DFT results

| formula | case | theory | remark | result |
|---|---|---|---|---|
| bare W(110) slab | reaction Hf(NMe2)4 → Hf(NMe2)3* + NMe2* (Hf(NMe2)4 = tetrakis(dimethylamido)hafnium) at a full inhibitor layer of (dimethylamino)dimethyl(3,3,3-trifluoropropyl)silane (bound by SiMe2(C2H4CF3)(NMe2) → SiC6H13NF3* + CH3*; 1.3 per nm²), at a gas pressure of 10 Pa, in a 1.48 nm² simulation cell | transition-state theory on r2SCAN+rVV10 | not checked against measurements; an unconfirmed saddle; the inhibitors move aside, over an unknown barrier; with estimated vibrations | base-10 logarithm of the Arrhenius A factor for reaction from the adsorbed precursor state in s⁻¹ at 250 °C 8.2; decadic logarithm of the rate coefficient in s⁻¹ for reaction out of the adsorbed state at 250 °C 2.1 |
| SiOCH model surface of methylated a-SiO2 (2.8 Si-CH3/nm², 1.4 OH/nm²) | bis(acetylacetonato)dicarbonylruthenium adsorbed on a full inhibitor layer of acetic acid (bound by AcOH + OH* → C2H3O2* + H2O; 0.7 per nm²), cell footprint 1.45 nm² | transition-state theory on HSE06-D3(BJ)//r2SCAN+rVV10 | not checked against measurements; crowded by its periodic images; one patch of a glass that a learned potential made; the slab may have a lower form; with estimated vibrations | molecular desorption activation energy from the local Arrhenius slope at 250 °C 0.96 eV; 150 °C rate constant for desorption as the intact molecule, as log10(k/s⁻¹) 7.3; 250 °C rate constant for desorption as the intact molecule, as log10(k/s⁻¹) 9.5; 350 °C rate constant for desorption as the intact molecule, as log10(k/s⁻¹) 10.9 |
| bare TiN(100) | tricarbonyl(trimethylenemethane)ruthenium adsorbed on a full inhibitor layer of methanesulfonic acid (bound by MeSO3H → CH3SO3* + ½ H2; 5.6 per nm²), less one molecule per cell,, 1.78 nm² cell, gas at 10 Pa | transition-state theory on optB88-vdW//r2SCAN+rVV10 | not checked against measurements; its electronic state is in doubt; with estimated vibrations | log10 of the equilibrium fractional coverage by the intact molecule at 250 °C, ignoring reactions -5.2 |
| bare Cu(111) slab | tricarbonyl(trimethylenemethane)ruthenium adsorbed on a full inhibitor layer of HCOOH (bound by HCOOH → CHO2* + ½ H2; 6.7 per nm²), less one molecule per cell,, cell footprint 1.48 nm² | transition-state theory on r2SCAN+rVV10 | not checked against measurements; with estimated vibrations | molecular desorption activation energy from the local Arrhenius slope at 250 °C 0.68 eV; log10 of the attempt frequency for molecular desorption in s⁻¹ at 250 °C 17.6; 150 °C rate constant for desorption as the intact molecule, as log10(k/s⁻¹) 9.5; 250 °C rate constant for desorption as the intact molecule, as log10(k/s⁻¹) 11.0; 350 °C rate constant for desorption as the intact molecule, as log10(k/s⁻¹) 12.1 |